With r2SCAN+rVV10, we obtain for the band of the free N-H stretch of hydrogen-bonded NH2 bonded to Si (the higher in wavenumber of 2 such; one mode per cell) at the reacting site after the step N-HfCl(NH2)2* + NH3 → N-Hf(NH2)3* + HCl (earlier: HfCl4 binds at N-H and loses Cl as HCl, then NH3 replaces the grafted group's Cl with NH2, releasing HCl (twice)) on (0001)-oriented β-Si$_{3}$N$_{4}$ with 6.0 NH$_{2}$ and 6.0 NH surface species per nm² (cell area 1.5 nm²) (remark: such values missed their lab check in r2SCAN+rVV10; the product may have lower forms; rough for a hydrogen-bonded group) a Morse-estimated fundamental ν$_{01}$ of 3398 cm-1.

With r2SCAN+rVV10, we obtain for the band of the O-H stretch of hydrogen-bonded OH bonded to Hf and Si (one mode per cell) at the reacting site before the step O-HfI3* + H2O → O-HfI2(OH)* + HI (earlier: HfI4 binds at O-H and loses I as HI) on hydroxylated α-cristobalite SiO$_{2}$(101) (single silanols, 4.9 OH/nm²) (cell area 1.6 nm²) (remark: such values missed their lab check in r2SCAN+rVV10; rough for a hydrogen-bonded group) a Morse-estimated fundamental ν$_{01}$ of 3273 cm-1.

Calculations on the band of the O-H stretch of hydrogen-bonded OH bonded to two Hf (the higher in wavenumber of 2 such; one mode per cell) at the reacting site after the step O-HfCl3* + H2O → O-HfCl2(OH)* + HCl (earlier: HfCl4 binds at O-H and loses Cl as HCl) on HfO$_{2}$ (amorphous, surface OH: 6.7 nm⁻²) (cell area 1.2 nm²) with r2SCAN+rVV10 (remark: such values missed their lab check in r2SCAN+rVV10; one small patch, and a learned potential made the glass; the product may have lower forms; rough for a hydrogen-bonded group) yield a Morse-estimated fundamental ν$_{01}$ of 3392 cm-1.